Computed values

Calculations on sulfur-site nitrogen (NS) in monoclinic antimony sulfide iodide [C2/m, monoclinic] (substitution level 1/12) with MACE-MPA-0+D3(BJ) (machine-learned potential) yield a substitution energy of 2.1 eV.